Calculated properties

Formula; Space group; Case; Functional; Substitution energy [eV]
Zn2CdMgSe4; No. 25; beryllium-for-magnesium substitution, 1/4 substitution; DFT-HSE06; 1.22